Simulation summary

With DFT (PBE), we obtain for Zn5Cu4Ni [No. 123] a lattice constant a of 2.723 Å, a c of 17.39 Å, a mass density of 8.236 g/cc, a mean distance to the closest neighbouring atom of 2.584 Å, a smallest first-neighbour distance of zinc of 2.526 Å and a d_max from Zn to its first coordination shell of 2.723 Å.
With PET-OMat-S (machine-learned potential), we obtain for cuprite (Cu2O) (under biaxial strain of +0.75% in the (001) plane) a lowest zone-centre optic mode frequency (negative when imaginary) of 33.86 cm-1.
Calculations on PbZnNi4 [No. 187] with optB88-vdW (remark: doubtful: it includes the strain energy of another functional's geometry) yield an enthalpy of formation of 0.09 eV/atom.
With DFT (r2SCAN), we obtain for GaScCu2O4 [No. 164] a calculated minimum direct energy gap of 2.013 eV.